First-principles data

otherwise clean 2×2 reconstruction of the GaAs(111)A face, reaction Cl* + H* → HCl(g) (recombinative desorption) at two bonded surface atoms (Ga-Cl and As-H), slab model with a 1.66 nm² lateral cell by r2SCAN+rVV10 => Bader charge on the reacting Ga atom in the transition state 0.81 e, Bader charge on the reacting As atom in the transition state -0.59 e, Bader charge on the reacting H atom in the transition state 0.20 e, Bader charge on the reacting Cl atom in the transition state -0.53 e